Calculated properties

## antifluorite lithium sulphide
revPBE+D3(BJ) results
computed band gap: 3.77 eV